crystal & space group & case & theory & result \\
\hline
(101̄0) SiC surface & P6₃/mmc, hexagonal & thickness t = 5.0 Å & GGA-PBE & average nearest-neighbor distance 1.983 Å; vertical distance between the film's topmost and bottommost nuclei 3.911 Å; closest atom–atom distance 1.971 Å \\
(0001) layered hexagonal AlN surface & - & thickness t = 6.3 Å & GGA-PBE & average nearest-neighbor distance 1.914 Å; vertical distance between the film's topmost and bottommost nuclei 4.260 Å; closest atom–atom distance 1.912 Å \\
(0001) D019 Cd₃Mg surface & - & thickness t = 5.1 Å & GGA-PBE & average nearest-neighbor distance 3.124 Å; vertical distance between the film's topmost and bottommost nuclei 2.644 Å; closest atom–atom distance 3.124 Å \\
Bi₂Br₃I₃ & Cm, monoclinic & two-dimensional structure, 1 ML & PBE+D3(BJ) & average nearest-neighbor distance 2.960 Å; separation of the outermost nuclei along the surface normal 3.757 Å; unit cell dimension a 7.325 Å; b-axis lattice constant 12.77 Å \\